First-principles data

We ran r2SCAN+SOC on C6H4Cl2N2O2 [P21/c, no. 14] and found that its valence spin splitting is 0.00 meV, its valence spin splitting coefficient α is 0.00 eV Å, its conduction spin splitting is 0.00 meV and its conduction spin splitting coefficient α is 0.00 eV Å.
We ran r2SCAN+SOC on HgSn2I4 [R-3m, no. 166] and found that its valence spin splitting is 0.00 meV, its valence spin splitting coefficient α is 0.00 eV Å, its conduction spin splitting is 0.00 meV and its conduction spin splitting coefficient α is 0.00 eV Å.
We ran r2SCAN+SOC on C16H13NO7Zn [P-1, no. 2] and found that its valence spin splitting is 0.00 meV, its valence spin splitting coefficient α is 0.00 eV Å, its conduction spin splitting is 0.00 meV and its conduction spin splitting coefficient α is 0.00 eV Å.
We ran r2SCAN+SOC on BaSrTaN3 [C2/c, no. 15] and found that its valence spin splitting is 0.00 meV, its valence spin splitting coefficient α is 0.00 eV Å, its conduction spin splitting is 0.00 meV and its conduction spin splitting coefficient α is 0.00 eV Å.
When Fr2ZrS3 [Cmcm, no. 63] is calculated with r2SCAN+SOC, the valence spin splitting is 0.00 meV, the valence spin splitting coefficient α is 0.00 eV Å, the conduction spin splitting is 0.00 meV and the conduction spin splitting coefficient α is 0.00 eV Å.
We ran r2SCAN+SOC on C8H6ClN3O [P-1, no. 2] and found that its valence spin splitting is 0.00 meV, its valence spin splitting coefficient α is 0.00 eV Å, its conduction spin splitting is 0.00 meV and its conduction spin splitting coefficient α is 0.00 eV Å.
When CdHfO3 [Pnma] is calculated with r2SCAN+SOC, the valence spin splitting is 0.00 meV, the valence spin splitting coefficient α is 0.00 eV Å, the conduction spin splitting is 0.00 meV and the conduction spin splitting coefficient α is 0.00 eV Å.
We ran r2SCAN+SOC on Rb2XeF8 [Imm2, no. 44] and found that its valence spin splitting is 2 meV, its conduction spin splitting is 20 meV and its conduction spin splitting coefficient α is 0.16 eV Å.
When InAlCl4 [Pnma, no. 62] is calculated with r2SCAN+SOC, the valence spin splitting is 0.00 meV, the valence spin splitting coefficient α is 0.00 eV Å, the conduction spin splitting is 0.00 meV and the conduction spin splitting coefficient α is 0.00 eV Å.
When K4NaH5 [R-3m, no. 166] is calculated with r2SCAN+SOC, the valence spin splitting is 0.00 meV, the valence spin splitting coefficient α is 0.00 eV Å, the conduction spin splitting is 0.00 meV and the conduction spin splitting coefficient α is 0.00 eV Å.
We ran r2SCAN+SOC on SrCu2GeS4 [C2] and found that its valence spin splitting is 0.00 meV, its valence spin splitting coefficient α is 0.05 eV Å and its conduction spin splitting is 0.00 meV.
When KSn3As3 [Pnma, no. 62] is calculated with r2SCAN+SOC, the valence spin splitting is 0.00 meV, the valence spin splitting coefficient α is 0.00 eV Å, the conduction spin splitting is 0.00 meV and the conduction spin splitting coefficient α is 0.00 eV Å.
When K2BaTa2O7 [I4/mmm, no. 139] is calculated with r2SCAN+SOC, the valence spin splitting is 0.00 meV, the valence spin splitting coefficient α is 0.00 eV Å, the conduction spin splitting is 0.00 meV and the conduction spin splitting coefficient α is 0.00 eV Å.
We ran r2SCAN+SOC on Ag6Cl5F [C2/m, no. 12] and found that its valence spin splitting is 0.00 meV, its valence spin splitting coefficient α is 0.00 eV Å, its conduction spin splitting is 0.00 meV and its conduction spin splitting coefficient α is 0.00 eV Å.
We ran r2SCAN+SOC on trigonal GST-427 and found that its valence spin splitting is 0.00 meV, its valence spin splitting coefficient α is 0.00 eV Å, its conduction spin splitting is 0.00 meV and its conduction spin splitting coefficient α is 0.00 eV Å.
We ran r2SCAN+SOC on NaPaOS2 [Cmcm, no. 63] and found that its valence spin splitting is 0.00 meV, its valence spin splitting coefficient α is 0.00 eV Å, its conduction spin splitting is 0.00 meV and its conduction spin splitting coefficient α is 0.00 eV Å.
We ran r2SCAN+SOC on C8H5ClN4 [P-1] and found that its valence spin splitting is 0.00 meV, its valence spin splitting coefficient α is 0.00 eV Å, its conduction spin splitting is 0.00 meV and its conduction spin splitting coefficient α is 0.00 eV Å.
When Ca3Ga3TaSi2O14 [P321] is calculated with r2SCAN+SOC, the valence spin splitting is 12 meV, the conduction spin splitting is 2 meV and the conduction spin splitting coefficient α is 0.07 eV Å.
When Y2Ag2Te3Se [Cm, no. 8] is calculated with r2SCAN+SOC, the valence spin splitting is 0.00 meV, the valence spin splitting coefficient α is 0.18 eV Å, the conduction spin splitting is 0.00 meV and the conduction spin splitting coefficient α is 0.10 eV Å.
When IrAsP [P21/c, no. 14] is calculated with r2SCAN+SOC, the valence spin splitting is 0.00 meV, the valence spin splitting coefficient α is 0.00 eV Å, the conduction spin splitting is 0.00 meV and the conduction spin splitting coefficient α is 0.00 eV Å.
We ran r2SCAN+SOC on K4WO5 [P-1] and found that its valence spin splitting is 0.00 meV, its valence spin splitting coefficient α is 0.00 eV Å, its conduction spin splitting is 0.00 meV and its conduction spin splitting coefficient α is 0.00 eV Å.
When CdZnF4 [I41/a] is calculated with r2SCAN+SOC, the valence spin splitting is 0.00 meV, the valence spin splitting coefficient α is 0.00 eV Å, the conduction spin splitting is 0.00 meV and the conduction spin splitting coefficient α is 0.00 eV Å.
We ran r2SCAN+SOC on NaCdPS4 [I-4] and found that its valence spin splitting is 0.00 meV and its conduction spin splitting is 0.00 meV.
We ran r2SCAN+SOC on Hf3GeO8 [I-42m, no. 121] and found that its valence spin splitting is 0.00 meV and its conduction spin splitting is 140 meV.